First-principles data

Q: What does PBEsol give for a 2-atom Au cluster on hydroxylated monoclinic HfO2(-111), with 2.3 terminal OH and 2.3 bridging OH per nm² (lowest-energy structure found, unreacted with the surface) (remark: the same calculation in r2SCAN+rVV10 missed its lab check)?
A: The binding energy per atom against isolated adatoms (positive if bound) is 1.36 eV, the energy to detach one atom as an isolated adatom is 2.73 eV, the energy per atom relative to the bulk metal is 1.35 eV and the binding energy per atom against free atoms (positive if bound) is 2.39 eV.

Task: estimate the RPBE result for a 4-atom Pt cluster on θ-TaN(0001), with a full layer of NH in the places of the next N (lowest form found, unreacted with the surface) (remark: the same calculation in r2SCAN+rVV10 missed its lab check; another search's cluster is lower in this method; a larger cell may hold a lower, longer shape; rests on an intact structure that is metastable against reacting with the surface; an idealized termination).
Answer: binding energy per atom against isolated adatoms (positive if bound) 1.47 eV, energy to detach one atom as an isolated adatom 1.39 eV, energy per atom relative to the bulk metal 2.19 eV, binding energy per atom against free atoms (positive if bound) 2.64 eV and energy to split into adsorbed clusters of 2 and 2 atoms 1.68 eV

Q: What does rev-vdW-DF2 give for indium cluster (n = 5) on a monolayer MoSe2 support (lowest-energy structure found, unreacted with the surface) (remark: the same calculation in r2SCAN+rVV10 missed its lab check; a larger cell may hold a lower, longer shape)?
A: The binding energy per atom against isolated adatoms (positive if bound) is 0.53 eV, the energy to detach one atom as an isolated adatom is 0.57 eV, the binding energy per atom against free atoms (positive if bound) is 1.70 eV and the energy to split into adsorbed clusters of 3 and 2 atoms is 1.40 eV.

Q: What does r²SCAN+rVV10 give for the clean MgO(100) surface with an adsorbed Re_5 cluster (lowest-energy structure found, unreacted with the surface) (remark: this method missed its lab check)?
A: The binding energy per atom against isolated adatoms (positive if bound) is 3.23 eV, the energy to detach one atom as an isolated adatom is 4.35 eV, the energy per atom relative to the bulk metal is 3.59 eV, the binding energy per atom against free atoms (positive if bound) is 4.37 eV and the energy to split into adsorbed clusters of 3 and 2 atoms is 5.89 eV.

Q: What does RPBE give for Ag(111)-supported Pd3 cluster (lowest-energy structure found, unreacted with the surface) (remark: the same calculation in r2SCAN+rVV10 missed its lab check)?
A: The binding energy per atom against isolated adatoms (positive if bound) is 0.29 eV, the energy to detach one atom as an isolated adatom is 0.54 eV and the binding energy per atom against free atoms (positive if bound) is 2.36 eV.

Task: estimate the RPBE result for Sn_4/O-TiN(111) (full O layer on the next N sites) (lowest-energy structure found, unreacted with the surface) (remark: the same calculation in r2SCAN+rVV10 missed its lab check; an idealized termination).
Answer: binding energy per atom against isolated adatoms (positive if bound) -0.07 eV, energy to detach one atom as an isolated adatom 0.70 eV and binding energy per atom against free atoms (positive if bound) 2.30 eV

Task: estimate the PBEsol result for a 5-atom Nb cluster on bare GaN(10-10) (lowest form found, unreacted with the surface) (remark: the same calculation in r2SCAN+rVV10 missed its lab check; the intact adatom is only metastable; a larger cell may hold a lower, longer shape).
Answer: binding energy per atom against isolated adatoms (positive if bound) 0.64 eV and energy to detach one atom as an isolated adatom 0.90 eV

Task: estimate the RPBE result for the clean NiAl(110) surface with an adsorbed Ta_3 cluster (lowest-energy structure found, unreacted with the surface) (remark: the same calculation in r2SCAN+rVV10 missed its lab check).
Answer: binding energy per atom against isolated adatoms (positive if bound) 1.06 eV, energy to detach one atom as an isolated adatom 2.11 eV, energy per atom relative to the bulk metal 1.88 eV and binding energy per atom against free atoms (positive if bound) 5.60 eV